[r²SCAN] K2O6PbSe2 in R-3m, no. 166: formation energy = -1.36 eV/atom
[r²SCAN] GdGeNiSi in Cmcm, no. 63: formation energy = -0.83 eV/atom
[r2SCAN+rVV10] C20H14Te2 in C2/c, no. 15: formation energy = 0.06 eV/atom
[r²SCAN] C2SSc4Sn in P-6m2, no. 187: formation energy = -1.16 eV/atom
[r²SCAN] O6Pb2Pt in Pnnm, no. 58: formation energy = -0.87 eV/atom
[r²SCAN] AgAuCuMg in F-43m, no. 216: formation energy = -0.21 eV/atom
[r2SCAN+rVV10] LiPaRbS3 in P21/m, no. 11: formation energy = -1.75 eV/atom
[r²SCAN] AlHfSc6 in P4/mmm, no. 123: formation energy = -0.04 eV/atom
[r2SCAN+rVV10] Rb2NaGeAs2 in Ibam: formation energy = -0.46 eV/atom
[r²SCAN] Cr2MnNa3S6 in C2/m, no. 12: formation energy = -1.21 eV/atom
[r²SCAN] Ni3PdZn4 in R-3m, no. 166: formation energy = -0.30 eV/atom
[r2SCAN+rVV10] CdGd2Se4 in Fd-3m, no. 227: formation energy = -1.72 eV/atom